First-principles data

crystal & space group & case & method & remark & result \\
\hline
a-HfO2/a-InGaZn4O7 stack & - & Hf atom (bonded to 5 O at 1.98 to 2.11 Å; 3.2 Å from the defect's centre; 1.0 Å into the amorphous HfO2 from the interface) at an O vacancy with added 2 H (charge +2; 1.4 Å into the amorphous InGaZn4O7 from the interface) in a stack & r2SCAN ΔSCF on HSE06 geometries & atoms' shifts narrowly missed their lab check; one small model of the interface; includes a wider rearrangement of the stack; atoms move off their sites; the frozen core made Hf's shifts 21% too large in test molecules & Hf 4f CLS vs. the same atom with the defect absent 0.04 eV \\
InAl3P4 & P-43m, #215 & Gd_{In}, chemically ordered alloy & r2SCAN with HSE06 band edges & - & sole stable charge state 0.00 e \\